- Na3GdC3O9 [Ama2], calculated at 300 K: DFT (r2SCAN) frequency ω at which the normalized cumulative κL of 100 nm grains reaches 50% 56 1/cm, frequency ω at which the normalized cumulative κL of 100 nm grains reaches 90% 164 1/cm
- CsH(100) on B4C(010): r2SCAN+rVV10 with HSE06 band edges VBO (film − the substrate) 0.54 eV, CBO (film − the substrate) -0.02 eV
- Sn3Zn4AuSr2 [P-4m2]: DFT (r2SCAN) electric field gradient (EFG) Vzz at gold nuclei -7.66 ×10²¹ V/m², η of the EFG at Au 0.00
- Ir2YBa3O9 [P-3m1]: hybrid DFT (HSE06) calculated band-gap energy 0.4 eV
- AuPd6Sb [P4/mmm], 197Au Mössbauer effect: DFT (r2SCAN) QS(Au) -0.08 mm/s, electric field gradient (EFG) Vzz at gold nuclei -0.77 ×10²¹ V/m², η of the EFG at Au 0.00
- Al2CuIr2CoZr2 [P-4m2]: r2SCAN with spin–orbit coupling Co orbital magnetic moment (spin quantization axis along c) 0.037 μB, Co orbital moment for magnetization along [110] 0.038 μB
- SrTaNbIr2 [I-4m2], 193Ir Mössbauer spectrum: DFT (r2SCAN) QS(Ir) -4.28 mm/s, electric field gradient (EFG) Vzz at iridium nuclei -27.7 ×10²¹ V/m², η of the EFG at Ir 0.04
- CoS2O6F2 [P-3], calculated at 300 K: r2SCAN+U+rVV10 lattice thermal conductivity 2.5 W/m·K, lattice thermal conductivity without isotope scattering 2.5 W/m·K, lattice thermal diffusivity 1.2 mm²/s, Cv-weighted anharmonic phonon linewidth as % of frequency 2.4
- V3TeBr4Cl3 [P1]: r2SCAN+U+rVV10 bromine 4p occupation number per atom 5.4, occupied Br 4p band center relative to the valence band maximum -2.84 eV, chlorine 3p occupation number per atom 5.4, occupied Cl 3p band center relative to the valence band maximum -3.52 eV
- P-62m TaN(10-10) on F-43m AlAs(110): r2SCAN+rVV10 (remark: this method failed a lab check: work of separation) ideal work of separation 1.66 J/m²
- marokite (Mn2CaO4): DFT (r2SCAN) AFM ordering temperature (TN) 184 K, T_MFA 277 K, Weiss temperature θW -116 K, magnon bandwidth 53 meV, maximum magnon propagation speed 9.2 km s⁻¹ [experiment: Néel temperature = 225 K (orthorhombic)]
- AlN/In0.125Al0.1875Ga0.6875N on GaN(0001): HSE06 with spin–orbit coupling (remark: this method failed a lab check: barrier for holes) VBO (first layer − the second layer) -0.506 eV
- SiO2(100) (I-42d) on ScF3(110): r2SCAN+rVV10 ideal work of separation 1.43 J/m², interface dipole -1.32 eV
- SnAuTi2 [P4/mmm]: DFT (r2SCAN) electric field gradient (EFG) Vzz at gold nuclei -28.7 ×10²¹ V/m², η of the EFG at Au 0.00
- MgSe2O7 [P-1], at 300 K: DFT (r2SCAN) four-phonon percentage of the total scattering rate of heat-carrying phonons 10, percentage contribution of tunneling to thermal conductivity 14
- TiNaCsO3 [Cmcm], Al dopant on a Ti site (AlTi), Δμ at the growth limit of lowest defect ΔHf: r2SCAN with HSE06 band edges energy of defect formation with the Fermi level at the gap centre 0.98 eV
- rhombohedral AlLaO3, Al monovacancy (VAl): DFT (r2SCAN) metastable acceptor ionization energy (−1/0) 0.36 eV, metastable (−2/−1) defect level above the top of the valence band 0.23 eV, metastable (−3/−2) defect level above the top of the valence band 0.35 eV
- SnAg2TlBr8 [P-1]: r2SCAN+rVV10 shifted to the HSE06 gap direct-transition absorption coefficient α(589 nm) 5.7 per μm
- AuPd2Co [R-3m]: r2SCAN with spin–orbit coupling m_orb(Pd) for M ∥ a 0.021 μB
- CuCaO2 [Cmcm]: DFT (r2SCAN) largest gap in the vibrational density of states (VDOS) 16 1/cm
- Ba2TiO4 [P21/c], C on O's site, site 4e at 0.14 0.68 0.64: r2SCAN with HSE06 band edges (remark: further charges may be stable) (+2/+4) defect level above the top of the valence band 2.78 eV, (+2/+4) defect level below the bottom of the conduction band 2.95 eV, (+1/+2) defect level above the top of the valence band 2.81 eV, (+1/+2) defect level below the bottom of the conduction band 2.93 eV
- FeRuIr2 [P4/mmm], 193Ir Mössbauer spectrum: DFT (r2SCAN) QS(Ir) 0.77 mm/s, electric field gradient (EFG) Vzz at iridium nuclei 5.00 ×10²¹ V/m², η of the EFG at Ir 0.00
- Ba3Te2Se [P-3m1]: HSE06 with spin–orbit coupling 900 K intrinsic carrier concentration 2e+14 cm^-3
- Rh3PtGa2 [Pmc21]: DFT (r2SCAN) electric field gradient (EFG) Vzz at platinum nuclei -9.30 ×10²¹ V/m², η of the EFG at Pt 0.14